DFT results

1. KPrCdZnS4 [P3m1]: DFT-r2SCAN (remark: 4f moments left out) net moment 0.00 μB/atom
2. cubic hafnium molybdate [P213]: r²SCAN+rVV10 net moment 0.00 μB/atom